Simulation summary

DFT-PBEsol gives HgCd4S2Se3 in R3m a compression modulus of 55 GPa.

DFT-PBEsol predicts that the calcium gallium aluminum telluride CaGaAlTe₄ in P4/nbm has a compression modulus of 31 GPa.

rVV10 gives SnHf₂S₃Te₃ in P3m1 a compression modulus of 32 GPa.

DFT-PBEsol gives intermetallic TiIrAgAl₆ in P4mm a compression modulus of 103 GPa.

HSEsol predicts that CdPbSrO₂Br₂ in Cm has a compression modulus of 42 GPa.

DFT-PBEsol predicts that Li₂Ca₂SeTeF₂ in P4mm has a compression modulus of 50 GPa.

DFT-PBEsol gives Sr2AuAs in Fm-3m a compression modulus of 48 GPa.

PET-OMat-S (machine-learned potential) gives intermetallic Ag₉Cu in P4/mmm a compression modulus of 90 GPa.

DFT-PBEsol gives CuZrGeSi in P4/nmm a compression modulus of 135 GPa.

DFT-PBEsol predicts that Ti2Zr4N3 in Cm has a compression modulus of 187 GPa.

SevenNet-0 (machine-learned potential) predicts that intermetallic Zn₂Al₃ in R-3m has a compression modulus of 62 GPa.

DFT-PBEsol gives the strontium scandium silver oxide Sr₂ScAgO₄ in P4/mmm a compression modulus of 97 GPa.

EAM (force field) gives Zr2WAu in Fm-3m a compression modulus of 156 GPa.

PET-OMAD-S (machine-learned potential) predicts that SnGe₅C₂ in Cmm2 has a compression modulus of 95 GPa.

DFT-PBEsol predicts that SrCaO4 in C2 has a compression modulus of 87 GPa.

DFT (LDA) predicts that the potassium yttrium fluoride KYF₄ in P4/mmm has a compression modulus of 80 GPa.

PET-OMat-S (machine-learned potential) predicts that intermetallic PtPdCoNi in Imma has a compression modulus of 176 GPa.

DFT-PBEsol gives Ga₂In₂N₃As in Cm a compression modulus of 108 GPa.

DFT-PBEsol predicts that Ga₂MgTeSe₃ in P1 has a compression modulus of 34 GPa.

PET-OMAD-S (machine-learned potential) gives the lead zinc telluride Pb₇ZnTe₈ in Pmmm (remark: doubtful: the cell is unstable against strain in DFT) a compression modulus of 42 GPa.

DFT-PBEsol predicts that the potassium thallium chloride K₂TlCl₃ in Immm has a compression modulus of 20 GPa.

DFT-r2SCAN predicts that EuScZn4 in Pmmm has a compression modulus of 60 GPa.

In experiments on GaCuSe2 (chalcopyrite, I-42d) at ambient pressure, the bulk modulus is 71 GPa. PET-OMAD-S (machine-learned potential) gives chalcopyrite GaCuSe₂ in I-42d (P = 1 GPa) a compression modulus of 72 GPa.

DFT-PBEsol predicts that B2 PdAl in Pm-3m has a compression modulus of 172 GPa.

PET-MAD-S 1.6 (machine-learned potential) gives intermetallic TiPtAuLi in I-4m2 a compression modulus of 126 GPa.

PET-MAD-S 1.6 (machine-learned potential) predicts that KSrHgBi in F-43m has a compression modulus of 24 GPa.

PET-MAD-S 1.6 (machine-learned potential) predicts that GaAl4As5 in Cm has a compression modulus of 67 GPa.

DFT-HSE06 gives VSnAsO₆ in P312 (remark: not the ground state) a compression modulus of 225 GPa.

SevenNet-l3i5 (machine-learned potential) gives the indium gallium aluminum nitride InGa₃AlN₅ in R3m a compression modulus of 161 GPa.

SevenNet-l3i5+D3(BJ) (machine-learned potential) predicts that MgGeN₂ in Cm has a compression modulus of 152 GPa.

DFT-HSE06 predicts that V10InGa in C2/m has a compression modulus of 183 GPa.

DFT-HSE06 predicts that intermetallic Hf₂WNi in P4/mmm has a compression modulus of 162 GPa.